Simulation summary

r²SCAN+rVV10 run on bare Mo(110), surface Mo atom (bonded to 10 Mo, and to 2 C and Ru of the adsorbate; 0.1 Å above the adsorbate-free surface's top heavy atom; one of 2 alike) beside intact adsorbed Ru(EtCp)2, coverage 0.89 per nm² (remark: partly dissociated, with a bond stretched by over 18%) finished: Mo-Mo bond length (min) = 2.68 Å, maximum bond distance r_max(Mo–Mo) = 3.30 Å, minimum Mo–C bond distance to the adsorbed species = 2.24 Å, d_max(Mo–C) to the adsorbate = 2.27 Å, Mo–Ru bond length to the adsorbate = 2.65 Å